Computed values

Crystal  Symmetry  System  Functional  Remark  Result
carbon  No. 227  ordered alloy with Ga on 1 of 16 C sites, electrically neutral F-43m cell of C₁₅Ga, shear loading along [11-2] on (111), fully relaxed apart from the imposed shear  r²SCAN  -  strain energy at 21% shear strain 237.5 meV per atom; strain energy at 22.8% shear strain 273.0 meV per atom; strain energy at 23.6% shear strain 290.6 meV per atom; strain energy at 24.1% shear strain 295.0 meV per atom
silicon  No. 227  pure shear stress on the (111) plane in the [-1-12] direction  r²SCAN  past the first instability in r2SCAN  strain energy at 24.5% shear strain 243.5 meV per atom; strain energy at 26.2% shear strain 274.3 meV per atom; strain energy at 28% shear strain 303.8 meV per atom
aluminum nitride  No. 186  ordered alloy with Mg on 1 of 8 Al sites, hexagonal wurtzite, P3m1-symmetric Al₇MgN₈ cell with no net charge, stretched along [0001], free of lateral and shear stress  r²SCAN  -  elastic strain energy per atom under a tensile strain of 14.2% 193.3 meV per atom; elastic strain energy per atom under a tensile strain of 14.7% 205.6 meV per atom; elastic strain energy per atom under a tensile strain of 15% 212.0 meV per atom; elastic strain energy per atom under a tensile strain of 15.3% 219.7 meV per atom